Compound	Theory	Remark	log10 of the rate constant of the forward reaction in s⁻¹ at 200 °C	log10 of the rate constant of the forward reaction in s⁻¹ at 300 °C	log10 of the rate constant of the forward reaction in s⁻¹ at 400 °C	log10 of the reverse reaction rate per site in s⁻¹ at unit coverages and 300 °C
elementary step SiHCl* + * → SiH* + Cl* on C54-TiSi2(111) with Si termination	harmonic transition-state theory on r2SCAN+rVV10//rev-vdW-DF2	the same calculation in rev-vdW-DF2 missed its lab check on barriers; no saddle, as the path falls straight to the products	5.3	6.5	7.4	8.8